Calculations on an inhibitor layer of octylphosphonic acid (bound by OctPO3H2 → PC8H18O3* + ½ H2) on clean Cu(111) (1.48 nm² of surface per supercell) with rev-vdW-DF2//r2SCAN+rVV10 (remark: r2SCAN+rVV10 missed its lab check on layers' densities and losses) yield a reaction energy per additional molecule on increasing the coverage from 0 to 0.7 nm⁻² of -1.31 eV, a reaction energy per additional molecule on increasing the coverage from 0.7 to 1.3 nm⁻² of -2.10 eV, a reaction energy per additional molecule on increasing the coverage from 1.3 to 2 nm⁻² of -1.39 eV, a reaction energy per additional molecule on increasing the coverage from 2 to 2.7 nm⁻² of -1.48 eV, a reaction energy per additional molecule on increasing the coverage from 2.7 to 3.4 nm⁻² of -1.86 eV and a reaction energy per additional molecule on increasing the coverage from 3.4 to 4 nm⁻² of -2.37 eV.
With optB88-vdW//r2SCAN+rVV10, we obtain for an inhibitor layer of trimethylamine (bound by NMe3 → NMe3*) on amorphous HfO2 with 6.7 OH per nm² (1.19 nm² cell) (remark: r2SCAN+rVV10 missed its lab check on layers' densities and losses; one more molecule would fit; one patch of a glass that a learned potential made; this layer may not form) a reaction energy per additional molecule on increasing the coverage from 0.8 to 1.7 nm⁻² of -0.77 eV and a reaction energy per additional molecule on increasing the coverage from 1.7 to 2.5 nm⁻² of -0.71 eV.